DFT results

With DFT-r2SCAN, we obtain for Ge at the coincidence interface of Mo(110) with bcc Ta(110) (one solute atom per 0.63 nm², matched at 9:8 surface cells, rotated by 19.5°, Ta strained by 1.1% and 1.1%) (remark: this method missed its lab check; an idealized interface, with no sites tried inside the Ta; an atom of the conductor has entered the other material) a Rice-Wang ΔW$_{sep}$ per solute, solute retained on the cleaved Ta surface (< 0 embrittling) of -1.25 eV and a solute-induced change in work of separation, with the solute on the Ta side after fracture of -0.32 J m⁻².
Calculations on C at the Σ3 (110) twist grain boundary in bcc W (one solute atom per 0.85 nm²) with DFT-r2SCAN (remark: only its sign was checked against measurements) yield an effect of solute on work of separation, per solute atom, Rice-Wang (positive = cohesion-enhancing, negative = embrittling), ground-state solute site on either fracture surface of -0.79 eV and a solute-induced change in work of separation, with the solute at its most stable site on either fracture surface of -0.15 J m⁻².